First-principles data

LiAg₂Al (Fm3̄m, no. 225), after r2SCAN structural relaxation | LAK + Boltzmann transport with a constant mean free path (remark: the same calculation in r2SCAN missed its lab check) | low-field ordinary Hall constant at 295 K (positive if hole-like) 0.618 ×10⁻¹⁰ m³/C
lacunar spinel GaNb₄S₈, after r2SCAN structural relaxation | LAK + Boltzmann transport with a constant relaxation time (remark: the same calculation in r2SCAN missed its lab check on Hall coefficients for a constant mean free path) | low-field ordinary Hall constant at 295 K (positive if hole-like) -15.0 ×10⁻¹⁰ m³/C
YCuPb (P6₃mc, no. 186), after r2SCAN structural relaxation | HSE06 + Boltzmann transport with a constant mean free path (remark: the same calculation in r2SCAN missed its lab check; the mean Hall coefficient's sign depends on the scattering that is assumed; so anisotropic that a polycrystal's value can lie far from the mean) | initial slope dρ_H/dB of the ordinary Hall resistivity for B ∥ a at 295 K (negative if electron-like) -31.2 ×10⁻¹⁰ m³/C | R_H (ordinary, B → 0, B ∥ c, T = 295 K, negative if electron-like) 3.52 ×10⁻¹⁰ m³/C | direction-averaged initial slope dρ_H/dB of the ordinary Hall resistivity at 295 K (negative if electron-like) -19.6 ×10⁻¹⁰ m³/C
Ni3N (P6322), r2SCAN structure | r2SCAN + Boltzmann transport with a constant relaxation time (remark: this method missed its lab check on Hall coefficients for a constant mean free path; so anisotropic that a polycrystal's value can lie far from the mean) | initial slope dρ_H/dB of the ordinary Hall resistivity for B ∥ a at 295 K (negative if electron-like) 0.627 ×10⁻¹⁰ m³/C | R_H (ordinary, B → 0, B ∥ c, T = 295 K, negative if electron-like) 5.48 ×10⁻¹⁰ m³/C | direction-averaged initial slope dρ_H/dB of the ordinary Hall resistivity at 295 K (negative if electron-like) 2.25 ×10⁻¹⁰ m³/C
Mg₃Au (P6₃cm, no. 185), after r2SCAN structural relaxation | LAK + Boltzmann transport with a constant mean free path (remark: the same calculation in r2SCAN missed its lab check; a component's sign depends on the scattering that is assumed; may not be converged) | initial slope dρ_H/dB of the ordinary Hall resistivity for B ∥ a at 295 K (negative if electron-like) 1.36 ×10⁻¹⁰ m³/C | R_H (ordinary, B → 0, B ∥ c, T = 295 K, negative if electron-like) -1.22 ×10⁻¹⁰ m³/C | direction-averaged initial slope dρ_H/dB of the ordinary Hall resistivity at 295 K (negative if electron-like) 0.501 ×10⁻¹⁰ m³/C
La2BiN (P4/nmm), r2SCAN structure | PBEsol + Boltzmann transport with a constant mean free path (remark: the same calculation in r2SCAN missed its lab check; without dispersion, so weakly bound layers or chains may lie too far apart; it has a gap, or nearly one, in some functional, so may be no metal) | initial slope dρ_H/dB of the ordinary Hall resistivity for B ∥ a at 295 K (negative if electron-like) 83.6 ×10⁻¹⁰ m³/C | R_H (ordinary, B → 0, B ∥ c, T = 295 K, negative if electron-like) -196 ×10⁻¹⁰ m³/C | direction-averaged initial slope dρ_H/dB of the ordinary Hall resistivity at 295 K (negative if electron-like) -9.48 ×10⁻¹⁰ m³/C
tetragonal Pt₃Al (P4/mbm, no. 127), after r2SCAN structural relaxation | r2SCAN with spin–orbit coupling + Boltzmann transport with a constant mean free path (remark: the same calculation in r2SCAN missed its lab check; the mean Hall coefficient's sign depends on the scattering that is assumed) | initial slope dρ_H/dB of the ordinary Hall resistivity for B ∥ a at 295 K (negative if electron-like) -0.922 ×10⁻¹⁰ m³/C | R_H (ordinary, B → 0, B ∥ c, T = 295 K, negative if electron-like) 1.47 ×10⁻¹⁰ m³/C | direction-averaged initial slope dρ_H/dB of the ordinary Hall resistivity at 295 K (negative if electron-like) -0.126 ×10⁻¹⁰ m³/C
MoZn₇ (Fm3̄m, no. 225), after r2SCAN structural relaxation | HSE06 + Boltzmann transport with a constant relaxation time (remark: the same calculation in r2SCAN missed its lab check on Hall coefficients for a constant mean free path) | low-field ordinary Hall constant at 295 K (positive if hole-like) -5.08 ×10⁻¹⁰ m³/C